DFT results

PBE run on ordered Ga0.75Al0.25N in P3m1, no. 156, -1% [0001] uniaxial strain finished: E_strain = 1.229 meV per atom, uniaxial stress (tension positive) = -3.312 GPa
BKS (force field) run on SiO2 in P6222, no. 180, biaxial ε_∥ = +1%, (11-20) plane finished: E_strain = 2.015 meV per atom, average in-plane normal stress (+ tensile, − compressive) = 2.309 GPa